Q: What does r²SCAN give for CuIr4Sc5 (P4/mmm, #123)?
A: The wavelength (dip in reflectance) is 400 nm and the reflectance (dip in reflectance) is 30 %.

Task: estimate the r²SCAN result for AuPd3Am2Si4 (P-4m2, #115).
Answer: net moment 0.00 μB/atom